amorphous Si₂N₂O slab bearing NH₂ (1.7 nm⁻²), OH (3.4 nm⁻²) and NH (3.4 nm⁻²), Ge2H6 adsorbed, 1.18 nm² supercell
functional: r²SCAN+rVV10
remark: one patch of a glass that a learned potential made; the slab has a lower form
nearest molecule-to-surface H-H distance: 2.08 Å
net Bader charge on the adsorbed molecule: 0.02 e

diamond cubic Si [Fd-3m], vacancy of Si next to a vacancy of Si, charge -1, spin 1/2, about Cs symmetry, nucleus: Si with 3 Si at 2.37 to 2.44 Å, 4.36 Å from the atom with the most spin, mean of 2 alike
functional: r²SCAN on HSE06 geometries
remark: the ground state is unsure; may not be the lowest state of this charge; may be spin-contaminated; not the lowest state that a search found
local spin population from Voronoi analysis: 0.072 electrons

amorphous In-Ga oxide (In:Ga = 1:1), In atom (bonded to 7 O; 3.31 Å from the defect) at interstitial H (charge -1; as H on metal; nearest metals Ga at 1.7 Å, In at 2.0 Å, Ga at 2.7 Å, In at 3.3 Å and In at 3.3 Å)
functional: r²SCAN
remark: not checked against measurements; a learned potential made the glass; usually not the lowest form at this charge; without the cell's charged background, about 0.2 eV higher per unit of positive charge; with the core hole its sign may differ
initial-state In 1s core-level shift (CLS) from the mean In binding energy in the defect-free film: 0.01 eV
ΔE_B(In 1s, initial state) with respect to the same site in the defect-free cell: -0.21 eV

LuNiGe [Pnma], DFT-r2SCAN optimised structure, b_0 < a_0 < c_0
functional: r²SCAN
v_F (Fermi-surface average): 4.76 ×10⁵ m/s

amorphous SiO₂ bearing 4.1 OH groups per square nanometer, C atom (in C7H6O; bonded to H and 2 C; one of 5 alike) of reacted benzaldehyde (inserted into a surface Si-O bond), adsorbed at a surface density of 0.69 × 10¹⁴ per cm²
functional: r²SCAN+rVV10
remark: one small patch, and a learned potential made the glass; the surface is metastable, as it has a lower form; other products may be lower
bond length d(C-H): 1.08 Å
C-C bond distance: 1.39 Å
height h above the top non-H atom of the adsorbate-free slab: 2.5 Å

all-amorphous Al₂O₃-on-In₃GaZn₂O₈ stack, O atom (bonded to 1 Ga at 1.88 Å, 2 Zn at 1.95 to 2.05 Å and 1 In at 2.31 Å; 5.3 Å from the defect's centre; 6.9 Å into the amorphous In3GaZn2O8 from the interface) at an O vacancy with added 2 F (charge 0; 6.6 Å into the amorphous In3GaZn2O8 from the interface) in a stack
functional: HSE06 ΔSCF
remark: atoms' shifts narrowly missed their lab check; one small model of the interface; includes a wider rearrangement of the stack
O 1s BE shift (reference: mean peak position inside the amorphous In₃GaZn₂O₈, defect absent): 1.18 eV

monoclinic zirconium(IV) oxide [P2₁/c], V_O-V_O pair, charge -1, spin 1/2, on the O site with 4 Zr at a mean 2.21 Å and the O site with 4 Zr at a mean 2.21 Å, about Ci symmetry, nucleus: Zr with 7 O at 2.05 to 2.28 Å, 4.07 Å from the atom with the most spin, mean of 2 alike
functional: DD-PBE0 on HSE06 geometries
remark: not checked against measurements
quadrupolar coupling constant of ⁹¹Zr: -23.7 MHz

beta-gallium sesquioxide [C2/m], Sb_Ga, net charge +2, at the Ga lattice position having 6 O atoms 1.94 to 2.07 Å away
functional: r²SCAN
remark: such values missed their lab check
O 1s XPS BE shift vs. pristine bulk in the initial-state approximation (single atom 2.0 Å from the defect centre, 4th highest in value of 4 environments at this distance): 1.43 eV
initial-state O 1s BE shift vs. pristine bulk (2-atom average, 2.0 Å from defect center, 3rd highest value of 4 site types there): 1.49 eV
initial-state O 1s core-level binding energy shift relative to the pristine crystal for an atom 2.0 Å from the defect center (2nd highest value among 4 inequivalent site types at that distance): 1.61 eV
mean initial-state O 1s core-level shift (ΔBE) from the perfect lattice for 2 atoms in the shell 2.0 Å from the defect center, highest in value of the shell's 4 environments: 1.67 eV
initial-state O 1s core-level binding energy shift relative to the pristine crystal for an atom 3.4 Å from the defect center: 0.75 eV

pristine cobalt (0001) substrate, surface Co atom (bonded to 9 Co, and to Cl of the adsorbate; 0.1 Å above the adsorbate-free surface's top heavy atom; one of 4 alike) beside intact adsorbed HfCl4, adsorbed at a surface density of 1.19 × 10¹⁴ per cm²
functional: r²SCAN on r²SCAN+rVV10 geometries
Co Bader charge (ground state): 0.08 e
final-state Bader charge of Co, including the core-hole charge: -0.03 e
site-resolved Co spin moment in the electronic ground state: 1.84 μ_B
μ_spin(Co) with the core hole: 0.51 μ_B

amorphous HfO₂ surface bearing 6.7 OH groups per nm², thiophene adsorbed, 1.19 nm² slab cell, gas phase at 10 Pa
functional: transition-state theory on ωB97M-V//r²SCAN+rVV10
remark: not checked against measurements; one patch of a glass that a learned potential made
log₁₀ of the equilibrium fractional surface coverage of the undissociated molecule at 250 °C, reactions excluded: -4.2

CuAu-ordered GaAlAs₂, Au_Al, chemically ordered alloy
functional: DD-RSH-CAM
highest stable charge q: 1 e
lowest charge state that is stable: -2 e

[YCl₂(H₂O)₆]⁺(aq), dodecahedral geometry, singlet state
functional: B3LYP-D4/C-PCM with no outer waters
largest harmonic wavenumber: 3838 1/cm